Computed values

Crystal & Symmetry & Method & Bulk modulus [GPa] \\
\hline
Y2Cu2Ge3 & Cmcm & r2SCAN & 100 \\